First-principles data

Formula, Space group, Method, Result
T′-lanthanum cuprate, -, r2SCAN, formation energy per atom -2.87 eV/atom
rhombohedral K3RbSeTe, R3m, mBEEF, V/N 43.6 Å3/atom